compound  space group  system  method  remark  result
NiCu5  P-3m1  (10-10) surface, 8.7 Å film  HSE06  -  density of states N(E) averaged over approximately E<sub>F</sub> ± 0.2 eV 0.241 states/eV per atom; degree of spin polarisation around E<sub>F</sub> -8.05 %; maximum local spin moment 1.010 Bohr magnetons
Zr<sub>2</sub>Zn<sub>3</sub> intermetallic  Cmcm  (001)-oriented surface, t<sub>film</sub> = 6.3 Å  r2SCAN  -  density of states N(E) averaged over approximately E<sub>F</sub> ± 0.2 eV 0.975 states/eV per atom
ordered Cd<sub>0.8</sub>Hg<sub>0.2</sub>O  C2/m  (100)-oriented surface, t<sub>film</sub> = 9.6 Å  optPBE-vdW  -  density of states N(E) averaged over approximately E<sub>F</sub> ± 0.2 eV 0.300 states/eV per atom
ScAuCuGa intermetallic  F-43m  (110)-oriented surface, t<sub>film</sub> = 4.5 Å  r2SCAN  -  density of states N(E) averaged over approximately E<sub>F</sub> ± 0.2 eV 0.454 states/eV per atom
neptunium iridium silicide NpIr<sub>2</sub>Si<sub>2</sub>  P4/nmm  (100)-oriented surface, t<sub>film</sub> = 8.2 Å  LDA  not the ground state  density of states N(E) averaged over approximately E<sub>F</sub> ± 0.2 eV 2.339 states/eV per atom; degree of spin polarisation around E<sub>F</sub> 74.66 %; maximum local spin moment 3.497 Bohr magnetons
ZrNi<sub>3</sub>Zn<sub>2</sub> intermetallic  P-3m1  (10-10)-oriented surface, t<sub>film</sub> = 3.6 Å  HSE06  -  density of states N(E) averaged over approximately E<sub>F</sub> ± 0.2 eV 0.254 states/eV per atom
FeCo<sub>5</sub>Ga<sub>6</sub> intermetallic  Immm  (001)-oriented surface, t<sub>film</sub> = 12.0 Å  HISS  -  density of states N(E) averaged over approximately E<sub>F</sub> ± 0.2 eV 0.207 states/eV per atom
TaMo<sub>2</sub>CN<sub>2</sub>  P-6m2  (11-20)-oriented surface, t<sub>film</sub> = 5.8 Å  r²SCAN+SOC  -  density of states N(E) averaged over approximately E<sub>F</sub> ± 0.2 eV 0.546 states/eV per atom
PdAuNiSn<sub>2</sub> intermetallic  P3m1  -  HSE06  -  density of states N(E) averaged over approximately E<sub>F</sub> ± 0.2 eV 0.278 states/eV per atom
magnesium lanthanum tin germanide Mg<sub>2</sub>LaSnGe  -  (100) slab, approximately 9 Å thick, with Cd on the outermost Mg sites  HSE06  doubtful  density of states N(E) averaged over approximately E<sub>F</sub> ± 0.2 eV 0.330 states/eV per atom
Y<sub>3</sub>Cu<sub>4</sub>Zn<sub>2</sub> intermetallic  C2/m  -  HSEsol  -  density of states N(E) averaged over approximately E<sub>F</sub> ± 0.2 eV 0.608 states/eV per atom
NbPt<sub>3</sub> intermetallic  -  (100) slab, approximately 9 Å thick, with Au on the outermost Pt sites  PBEsol  -  density of states N(E) averaged over approximately E<sub>F</sub> ± 0.2 eV 0.584 states/eV per atom